According to PBE, Y<sub>9</sub>Sc<sub>2</sub>InN<sub>12</sub> (C2/m, monoclinic) (uniaxial [001] strain of +3%) has an orientationally averaged effective hole mass (harmonic average) of 0.439 m_0, a strain energy per atom of 11.36 meV atom⁻¹ and an applied uniaxial stress (σ > 0 for tension) of 8.740 GPa.